According to OFR2, beta-PdCu has a density of states within about 0.2 eV of the Fermi level of 0.990 states/eV per atom and a mean Fermi velocity of 3.013 10⁵ m/s. At the HSE level, WO3 (space group P-421m) (-1.5% biaxial strain in the (100) plane) shows a lattice constant c of 3.841 Å, a density of 6.979 g/cm³, a mean distance to the nearest neighbour of 1.782 Å, a shortest distance from O to its first shell of neighbours of 1.754 Å, a longest distance from O to its first shell of neighbours of 2.137 Å and a strain normal to the (100) plane of 2.537 %. When unstrained WO3 (P21/c) is measured, the density is 7.16 g/cm³ (specific gravity). At the r²SCAN level, CsIrTe₂ (space group No. 166) shows a lowest optical phonon at the zone centre (negative if imaginary) of 50.05 cm⁻¹, a mean electronic relative permittivity of 10.87 and a long-wavelength refractive index (mean over directions) of 3.296. According to rigid-ion Morse (force field), MgZnO₂ (space group No. 123) (under uniaxial strain of +3% in the [110] direction) has a volume of 9.4 Å³ per atom. At the GGA-PBEsol level, TaW₂Si₆ (space group No. 21) (remark: without LO-TO splitting) shows a top optical phonon of 432 cm⁻¹. According to r²SCAN, Ta₂ZrC₂Si (space group No. 107) has a density of states within about 0.2 eV of the Fermi level of 0.304 states/eV per atom. At the GGA-PBEsol level, GaAlO₃ (space group No. 161) shows a shear modulus (Hill average) of 122.9 GPa, a Young's modulus (Hill average) of 312.9 GPa, an elastic constant C11 of 427.0 GPa, an elastic constant C12 of 168.4 GPa and an elastic constant C13 of 123.1 GPa. According to SG4, GaAl₃P₂Bi₂ (space group No. 160) ((0001) biaxial strain, ε = +0.75%) has an energy relative to the unstrained cell of 0.951 meV/atom and a mean in-plane stress, positive in tension of 0.828 GPa.